crystal, space group, case, functional, remark, "classical hole-capture energy barrier from the crossing of the configuration-coordinate curves, initial charge +1 [eV]", hole capture barrier from Marcus theory (initial charge state +1) [eV]
monoclinic HfO2, P21/c, "Mo on Hf's site, net spin 0 μB at charge +2 and 1 μB at charge +1", r2SCAN meta-GGA, "the host also self-traps holes; such barriers missed their lab check, and real ones can be far lower", 0.14, 0.11